Simulation summary

According to SevenNet-0 (machine-learned potential), NaInSnF$_{6}$ (P312) (+0.5% biaxial strain in the (0001) plane) (remark: without LO-TO splitting) has a highest phonon wavenumber at q = 0 (without LO–TO splitting) of 511 cm-1.